compound & case & theory & remark & ΔG(separated reactants → product complex) at 25 °C [kJ mol⁻¹] \\
\hline
the aqueous cleavage of the Si-O bond of Si(OH)3-OSi(OH)3 (a cluster model of SiO2) by acetic acid & 3 further explicit waters, etchant at 1 mol/L, associative path & ωB97M-V/C-PCM//B3LYP-D4 & this method missed its lab check & 45.2 \\
Si–Ge bond cleavage by aqueous HF$_2$⁻ in Si(OSiH$_3$)$_3$-GeH$_3$ (a cluster model of SiGe beneath its native oxide) & 3 further explicit waters, etchant at 1 mol/L, associative path & ωB97M-V/SMD//B3LYP-D4 & this method missed its lab check & -100.0 \\
aqueous cleavage of the Si-Si bond of Si(OH)-Si under the dimer of a nine-atom cage cut from Si(100) and capped with H (a cluster model of silicon) by F⁻ & 3 further explicit waters, etchant at 1 mol/L, associative path & ωB97M-V/C-PCM//B3LYP-D4 & this method missed its lab check & -58.5 \\
HF$_2$⁻-induced splitting of GaF$_2$(H$_2$O)-OGa(OH)$_2$(H$_2$O) (Ga$_2$O$_3$ model cluster) at its Ga–O bond under aqueous conditions & 3 further explicit waters, etchant at 1 mol/L, a path on which the metal first binds the new group & ωB97M-V/SMD//B3LYP-D4 & this method missed its lab check; includes the metal's uptake of water; the metal may hold too few waters; forms with a further bridge, which can be much lower, were left out & -34.0 \\
the aqueous cleavage of the In-O bond of [In(OH)3-OSi(OH)3]⁻ (a cluster model of a silicate of In) by HCl & 3 further explicit waters, etchant at 1 mol/L, its parts already together, a path on which the metal first binds the new group & LC-ωPBE-D3(BJ)/SMD//B3LYP-D4 & this method missed its lab check; includes the metal's uptake of water; the metal may hold too few waters; forms with a further bridge, which can be much lower, were left out & -54.7 \\
aqueous cleavage of the Ga-O bond of [Ga(OH)3-OSi(OH)3]⁻ (a cluster model of a silicate of Ga) by H2O2 (keeping its O-O bond) & 3 further explicit waters, etchant at 1 mol/L, a path on which the metal first binds the new group & PBE0-D3(BJ)/SMD//B3LYP-D4 & this method missed its lab check; includes the metal's uptake of water; the metal may hold too few waters; forms with a further bridge, which can be much lower, were left out & 11.0 \\
Ge-Si bond breaking by F⁻(aq) in SiGe modeled as a GeH(OH)$_2$-SiH$_3$ cluster & 3 further explicit waters, etchant at 1 mol/L, associative path & PBE0-D3(BJ)/SMD//B3LYP-D4 & this method missed its lab check & 16.9 \\
acidic B–O hydrolysis by H$_3$O⁺(aq) in borosilicate glass modeled as the B(OH)F–OSi(OH)$_3$ cluster & 3 further explicit waters, etchant at 1 mol/L, associative path & r²SCAN-D4/SMD//B3LYP-D4 & this method missed its lab check; probably too high, as the hydronium must stay beside the bond & 30.0 \\